Calculated properties

Compound	Space group	Case	Theory	Remark	Result
m-HfO2	-	interstitial B (B_i), overall spin moment 1 μB when the defect charge is +2, 0 μB when it is +1, metastable arrangement when it is +2	DFT-HSE06	one charge is never the lowest (negative U)	mass-weighted displacement ΔQ between charge states +2 and +1 2.83 amu^½ Å; maximum ionic displacement between the +2 and +1 charge states 0.18 Å
4H-SiC	P63mc	Ni on Si's site, on the hexagonal site of Si, net spin 1 μB at charge +1 and 2 μB at charge 0	DFT-r2SCAN	-	mass-weighted displacement ΔQ between charge states +1 and 0 0.80 amu^½ Å; maximum ionic displacement between the +1 and 0 charge states 0.07 Å